First-principles data

Crystal, Method, Remark, Result
adatom of O on free-standing puckered monolayer GeS, r2SCAN+rVV10, the same atoms are lower as another defect; depends on the cell's size; not checked against measurements, neutral defect formation energy referenced to O2 gas -1.71 eV
Nb_Ti defect in a free-standing TiS3 monolayer, HSE06, not checked against measurements, formation energy when neutral (from bcc Nb and hcp Ti) 0.76 eV
an adatom of Ti on free-standing monolayer 1T-ZrS2, rev-vdW-DF2, not checked against measurements, formation energy of the neutral defect relative to hcp Ti 0.12 eV
an adatom of H on free-standing monolayer 1T-PtS2, r2SCAN+rVV10, not checked against measurements, neutral defect formation energy referenced to H2 gas 0.78 eV